Computed values

PBE predicts that the (100) surface of PdSeS (Pca21) (5.7 Å film) has an electron work function of 4.85 eV.

PBEsol predicts that the (010) surface of N6Sc5Y (Cmmm, No. 65) (20.4 Å film) has an electron work function of 3.88 eV.

LDA gives the (10-10) surface of CrN3Ti2 (P-3m1, No. 164) (10.3 Å film) an electron work function of 3.61 eV.

PBE gives the (11-20) surface of CaGeSi (R3m, No. 160) (7.8 Å film) an electron work function of 3.20 eV.